Computed values

Calculations on CuZn(OH)₃Cl in #11 with r²SCAN+rVV10 yield a high-frequency edge of the phonon DOS of 3700 cm⁻¹, a zone-center wavenumber νLO of the highest longitudinal mode of 3700 cm⁻¹, an average phonon frequency ⟨ω⟩ of 759 cm⁻¹, a Debye temperature from the first moment of the phonon density of states of 1456 K, a largest frequency gap in the phonon band structure of 2712 cm⁻¹ and a zero-point vibrational energy (ZPVE) of 141.2 meV atom⁻¹.
Calculations on LiYMo₃O₈ in #156 with r²SCAN+U yield a high-frequency edge of the phonon DOS of 815 cm⁻¹, a zone-center wavenumber νLO of the highest longitudinal mode of 815 cm⁻¹, an average phonon frequency ⟨ω⟩ of 374 cm⁻¹, a Debye temperature from the first moment of the phonon density of states of 717 K, a largest frequency gap in the phonon band structure of 88 cm⁻¹ and a zero-point vibrational energy (ZPVE) of 69.5 meV atom⁻¹.
With r2SCAN, we obtain for TaRuP in #62 (remark: may be too low, without LO-TO splitting) a high-frequency edge of the phonon DOS of 425 cm⁻¹.
Calculations on LaAuTe₂ in #57 with r²SCAN+rVV10 yield a high-frequency edge of the phonon DOS of 164 cm⁻¹, an average phonon frequency ⟨ω⟩ of 94 cm⁻¹, a Debye temperature from the first moment of the phonon density of states of 180 K, a largest frequency gap in the phonon band structure of 0 cm⁻¹, a zero-point vibrational energy (ZPVE) of 17.5 meV atom⁻¹ and a specific heat at constant volume at 298 K of 0.165 J/(g K).
Calculations on As₄S₄ in #15 with r²SCAN+rVV10 yield a high-frequency edge of the phonon DOS of 381 cm⁻¹, an average phonon frequency ⟨ω⟩ of 205 cm⁻¹, a Debye temperature from the first moment of the phonon density of states of 394 K, a largest frequency gap in the phonon band structure of 85 cm⁻¹, a zero-point vibrational energy (ZPVE) of 38.2 meV atom⁻¹ and a specific heat at constant volume at 298 K of 0.420 J/(g K).
With r²SCAN+rVV10, we obtain for tetragonal CsAuBr₃ perovskite in #139 a high-frequency edge of the phonon DOS of 240 cm⁻¹, a zone-center wavenumber νLO of the highest longitudinal mode of 240 cm⁻¹, an average phonon frequency ⟨ω⟩ of 88 cm⁻¹, a Debye temperature from the first moment of the phonon density of states of 168 K, a largest frequency gap in the phonon band structure of 28 cm⁻¹ and a zero-point vibrational energy (ZPVE) of 16.3 meV atom⁻¹.
With r2SCAN, we obtain for Li4RuTcO6 in C2 a high-frequency edge of the phonon DOS of 738 cm⁻¹, a zone-center wavenumber νLO of the highest longitudinal mode of 738 cm⁻¹, an average phonon frequency ⟨ω⟩ of 379 cm⁻¹, a Debye temperature from the first moment of the phonon density of states of 727 K, a largest frequency gap in the phonon band structure of 0 cm⁻¹ and a zero-point vibrational energy (ZPVE) of 70.5 meV atom⁻¹.
Calculations on CuMnVS₄ in #74 with r2SCAN yield a high-frequency edge of the phonon DOS of 392 cm⁻¹, an average phonon frequency ⟨ω⟩ of 225 cm⁻¹, a Debye temperature from the first moment of the phonon density of states of 432 K, a largest frequency gap in the phonon band structure of 30 cm⁻¹, a zero-point vibrational energy (ZPVE) of 41.9 meV atom⁻¹ and a specific heat at constant volume at 298 K of 0.526 J/(g K).
With r2SCAN, we obtain for NaBa₄CuO₄(CO₃)₂ in #121 a high-frequency edge of the phonon DOS of 1483 cm⁻¹, a zone-center wavenumber νLO of the highest longitudinal mode of 1482 cm⁻¹, an average phonon frequency ⟨ω⟩ of 400 cm⁻¹, a Debye temperature from the first moment of the phonon density of states of 767 K, a largest frequency gap in the phonon band structure of 317 cm⁻¹ and a zero-point vibrational energy (ZPVE) of 74.4 meV atom⁻¹.
With r2SCAN, we obtain for Sr7H12Cl2 in P-6 a high-frequency edge of the phonon DOS of 1089 cm⁻¹, an average phonon frequency ⟨ω⟩ of 527 cm⁻¹, a Debye temperature from the first moment of the phonon density of states of 1010 K, a largest frequency gap in the phonon band structure of 380 cm⁻¹, a zero-point vibrational energy (ZPVE) of 97.9 meV atom⁻¹ and a specific heat at constant volume at 298 K of 0.449 J/(g K).
Calculations on Rb₂LiGaF₆ in #166 with r2SCAN yield a high-frequency edge of the phonon DOS of 554 cm⁻¹, a zone-center wavenumber νLO of the highest longitudinal mode of 554 cm⁻¹, an average phonon frequency ⟨ω⟩ of 240 cm⁻¹, a Debye temperature from the first moment of the phonon density of states of 461 K, a largest frequency gap in the phonon band structure of 26 cm⁻¹ and a zero-point vibrational energy (ZPVE) of 44.7 meV atom⁻¹.
Calculations on Co₂MnSn in #225 with r2SCAN yield a high-frequency edge of the phonon DOS of 273 cm⁻¹, an average phonon frequency ⟨ω⟩ of 196 cm⁻¹, a Debye temperature from the first moment of the phonon density of states of 376 K, a largest frequency gap in the phonon band structure of 0 cm⁻¹, a zero-point vibrational energy (ZPVE) of 36.5 meV atom⁻¹ and a specific heat at constant volume at 298 K of 0.316 J/(g K).
With r²SCAN+rVV10, we obtain for In₅P₃S₃ in #25 a high-frequency edge of the phonon DOS of 380 cm⁻¹, a zone-center wavenumber νLO of the highest longitudinal mode of 380 cm⁻¹, an average phonon frequency ⟨ω⟩ of 200 cm⁻¹, a Debye temperature from the first moment of the phonon density of states of 383 K, a largest frequency gap in the phonon band structure of 38 cm⁻¹ and a zero-point vibrational energy (ZPVE) of 37.2 meV atom⁻¹.
Calculations on Ag2CuPtO4 in P2/m with r2SCAN yield a high-frequency edge of the phonon DOS of 684 cm⁻¹, an average phonon frequency ⟨ω⟩ of 313 cm⁻¹, a Debye temperature from the first moment of the phonon density of states of 601 K, a largest frequency gap in the phonon band structure of 22 cm⁻¹, a zero-point vibrational energy (ZPVE) of 58.3 meV atom⁻¹ and a specific heat at constant volume at 298 K of 0.294 J/(g K).
Calculations on SrRuO₄ in #88 with r2SCAN yield a high-frequency edge of the phonon DOS of 846 cm⁻¹, an average phonon frequency ⟨ω⟩ of 323 cm⁻¹, a Debye temperature from the first moment of the phonon density of states of 619 K, a largest frequency gap in the phonon band structure of 375 cm⁻¹, a zero-point vibrational energy (ZPVE) of 60.0 meV atom⁻¹ and a specific heat at constant volume at 298 K of 0.469 J/(g K).
With r²SCAN+rVV10, we obtain for Al2BiAs in I-42d a high-frequency edge of the phonon DOS of 366 cm⁻¹, an average phonon frequency ⟨ω⟩ of 204 cm⁻¹, a Debye temperature from the first moment of the phonon density of states of 391 K, a largest frequency gap in the phonon band structure of 90 cm⁻¹, a zero-point vibrational energy (ZPVE) of 37.9 meV atom⁻¹ and a specific heat at constant volume at 298 K of 0.267 J/(g K).
With r2SCAN, we obtain for NaDyS₂ in #166 a high-frequency edge of the phonon DOS of 312 cm⁻¹, a zone-center wavenumber νLO of the highest longitudinal mode of 312 cm⁻¹, an average phonon frequency ⟨ω⟩ of 179 cm⁻¹, a Debye temperature from the first moment of the phonon density of states of 343 K, a largest frequency gap in the phonon band structure of 0 cm⁻¹ and a zero-point vibrational energy (ZPVE) of 33.3 meV atom⁻¹.
With r²SCAN+U, we obtain for La₃CoO₆ in #36 a high-frequency edge of the phonon DOS of 643 cm⁻¹, a zone-center wavenumber νLO of the highest longitudinal mode of 643 cm⁻¹, an average phonon frequency ⟨ω⟩ of 280 cm⁻¹, a Debye temperature from the first moment of the phonon density of states of 537 K, a largest frequency gap in the phonon band structure of 17 cm⁻¹ and a zero-point vibrational energy (ZPVE) of 52.1 meV atom⁻¹.
With r²SCAN+rVV10, we obtain for BaLa₂MnSe₅ in #140 a high-frequency edge of the phonon DOS of 296 cm⁻¹, a zone-center wavenumber νLO of the highest longitudinal mode of 296 cm⁻¹, an average phonon frequency ⟨ω⟩ of 120 cm⁻¹, a Debye temperature from the first moment of the phonon density of states of 230 K, a largest frequency gap in the phonon band structure of 40 cm⁻¹ and a zero-point vibrational energy (ZPVE) of 22.3 meV atom⁻¹.
Calculations on CsYSe₄ in #125 with r²SCAN+rVV10 yield a high-frequency edge of the phonon DOS of 267 cm⁻¹, an average phonon frequency ⟨ω⟩ of 125 cm⁻¹, a Debye temperature from the first moment of the phonon density of states of 240 K, a largest frequency gap in the phonon band structure of 50 cm⁻¹, a zero-point vibrational energy (ZPVE) of 23.3 meV atom⁻¹ and a specific heat at constant volume at 298 K of 0.268 J/(g K).
With r²SCAN+rVV10, we obtain for LaAg3Se3 in R-3 a high-frequency edge of the phonon DOS of 198 cm⁻¹, a zone-center wavenumber νLO of the highest longitudinal mode of 192 cm⁻¹, an average phonon frequency ⟨ω⟩ of 105 cm⁻¹, a Debye temperature from the first moment of the phonon density of states of 201 K, a largest frequency gap in the phonon band structure of 20 cm⁻¹ and a zero-point vibrational energy (ZPVE) of 19.5 meV atom⁻¹.
With r²SCAN+U, we obtain for Ni₂CoTeO₆ in #146 a high-frequency edge of the phonon DOS of 700 cm⁻¹, a zone-center wavenumber νLO of the highest longitudinal mode of 688 cm⁻¹, an average phonon frequency ⟨ω⟩ of 371 cm⁻¹, a Debye temperature from the first moment of the phonon density of states of 711 K, a largest frequency gap in the phonon band structure of 19 cm⁻¹ and a zero-point vibrational energy (ZPVE) of 68.9 meV atom⁻¹.
Calculations on Ca₃Al₃NbSi₂O₁₄ in #150 with r2SCAN yield a high-frequency edge of the phonon DOS of 1053 cm⁻¹, a zone-center wavenumber νLO of the highest longitudinal mode of 1053 cm⁻¹, an average phonon frequency ⟨ω⟩ of 443 cm⁻¹, a Debye temperature from the first moment of the phonon density of states of 850 K, a largest frequency gap in the phonon band structure of 23 cm⁻¹ and a zero-point vibrational energy (ZPVE) of 82.4 meV atom⁻¹.
Calculations on TaAs₂ in #12 with r2SCAN (remark: may be too low, without LO-TO splitting) yield a high-frequency edge of the phonon DOS of 277 cm⁻¹.
With r²SCAN+rVV10, we obtain for BaGa₂SiSe₆ in #1 a high-frequency edge of the phonon DOS of 448 cm⁻¹, a zone-center wavenumber νLO of the highest longitudinal mode of 446 cm⁻¹, an average phonon frequency ⟨ω⟩ of 166 cm⁻¹, a Debye temperature from the first moment of the phonon density of states of 319 K, a largest frequency gap in the phonon band structure of 125 cm⁻¹ and a zero-point vibrational energy (ZPVE) of 30.9 meV atom⁻¹.
Calculations on MgSbF6 in R-3 with r2SCAN (remark: may be too low, without LO-TO splitting) yield a high-frequency edge of the phonon DOS of 562 cm⁻¹.
Calculations on ZnSiAs₂ in #160 with r2SCAN (remark: may be too low, without LO-TO splitting) yield a high-frequency edge of the phonon DOS of 440 cm⁻¹.
Calculations on ZnC2S2O6F6 in R-3 with r²SCAN+rVV10 yield a high-frequency edge of the phonon DOS of 1312 cm⁻¹, a zone-center wavenumber νLO of the highest longitudinal mode of 1311 cm⁻¹, an average phonon frequency ⟨ω⟩ of 519 cm⁻¹, a Debye temperature from the first moment of the phonon density of states of 995 K, a largest frequency gap in the phonon band structure of 241 cm⁻¹ and a zero-point vibrational energy (ZPVE) of 96.4 meV atom⁻¹.
With r2SCAN, we obtain for YSiSe₃ in #14 (remark: has imaginary modes) a high-frequency edge of the phonon DOS of 560 cm⁻¹.
With r2SCAN, we obtain for YSc₃O₆ in #11 a high-frequency edge of the phonon DOS of 717 cm⁻¹, a zone-center wavenumber νLO of the highest longitudinal mode of 717 cm⁻¹, an average phonon frequency ⟨ω⟩ of 359 cm⁻¹, a Debye temperature from the first moment of the phonon density of states of 689 K, a largest frequency gap in the phonon band structure of 0 cm⁻¹ and a zero-point vibrational energy (ZPVE) of 66.8 meV atom⁻¹.
Calculations on BaAu2SnS4 in I222 with r²SCAN+rVV10 yield a high-frequency edge of the phonon DOS of 354 cm⁻¹, a zone-center wavenumber νLO of the highest longitudinal mode of 354 cm⁻¹, an average phonon frequency ⟨ω⟩ of 167 cm⁻¹, a Debye temperature from the first moment of the phonon density of states of 320 K, a largest frequency gap in the phonon band structure of 76 cm⁻¹ and a zero-point vibrational energy (ZPVE) of 31.0 meV atom⁻¹.
Calculations on Ag₂Mn₂GeS₆ in #12 with r2SCAN (remark: may be too low, without LO-TO splitting) yield a high-frequency edge of the phonon DOS of 357 cm⁻¹.